Calculated properties

formula, space group, method, "normalized volume derivative of the magnetic moment, (V/M)(dM/dV)", bulk modulus [GPa]
ScFe4Ga, F-43m, DFT-r2SCAN, 1.21, 103
AuLa4Te3, "Cmmm, orthorhombic", r2SCAN+rVV10, 5.87, 58.2